| crystal | space group | case | theory | remark | result |
|---|---|---|---|---|---|
| LiSr₂AgAs₂ | P6̄m2 | - | r²SCAN+rVV10, averaged at 300 K | - | average effective mass of holes 0.248 mₑ |
| Mo5Re3 | P-4m2 | - | isotropic Eliashberg theory in PBEsol | - | T_c (isotropic Migdal–Eliashberg) 16.0 K |
| AlSbO3 | R-3 | - | r²SCAN | - | crystallographic density D_x 4.39 g cm⁻³; energy above the convex hull of competing phases -9 meV atom⁻¹; atomization energy per atom 5.29 eV atom⁻¹ |
| CeOsPN | P4/nmm | - | r²SCAN | - | magnetization M 0.00 μB/atom |
| Rb₂PtS₂ | Immm | - | HSE06 | - | heat of formation -1.05 eV atom⁻¹ |
| MgBe₂Br₆ | C2/m | - | r²SCAN+rVV10 | - | static ε_r 6.0 |
| CaPtBi | F-43m | - | r²SCAN | - | bulk resistivity at room temperature 35.1 μΩ-cm |
| YRh₃C | Pm3̄m | (221) surface plane | r²SCAN | - | electron work function 3.99 eV |
| Ba₃Hf₂O₇ | I4/mmm | - | r²SCAN | without LO-TO splitting | highest-frequency Γ mode without LO–TO splitting 673 cm⁻¹ |
| BiGeSbO₆ | P312 | gap: HSE06, wavelength: 589, thickness: 500 | an independent-particle absorption spectrum (r²SCAN, shifted to HSE06's gap) | - | calculated offset of the absorption edge above E_g 0.48 eV; spread of the absorption onset energy E_onset between polarisations 0.31 eV; optical absorption coefficient α at 589 nm 0.00 per μm; theoretical maximum solar cell efficiency for a film 500 nm thick 0.0 %; n(589 nm) 2.15; birefringence Δn at 589 nm 0.003 |
| TiNbMo4 | P4/mmm | - | PBEsol | - | atomic volume 15.6 Å^3/atom |
| MgAl2GeSb4 | I-4 | - | r²SCAN+rVV10 with independent particles and HSE06's gap | - | IPA optical dielectric constant 11.94; spread of the absorption onset energy E_onset between polarisations 0.09 eV; optical absorption coefficient α at 589 nm 16.86 per μm |
| alpha-Na₂UO₄ | - | - | r²SCAN | - | high-frequency dielectric constant 3.58; lowest optical phonon frequency 58 cm⁻¹; highest Γ-point phonon frequency including LO–TO splitting 795 cm⁻¹; Na vibrational wavenumber (in phase with its own images) 191 cm⁻¹ |
| K3Bi2(AsO4)3 | C2/c | - | r²SCAN | - | high-frequency dielectric constant 3.46; lowest optical phonon frequency ω_opt(Γ) 46 cm⁻¹; highest Γ-point phonon frequency including LO–TO splitting 884 cm⁻¹ |
| wurtzite ZnO | P63mc | - | r²SCAN with independent particles and HSE06's gap, where absorption reaches 1 per μm | - | threshold energy hν for an absorption coefficient of 1 per micron 2.55 eV |
| TaTc₂Sb | Fm3̄m | - | r²SCAN | - | atomic volume 16.1 Å^3/atom |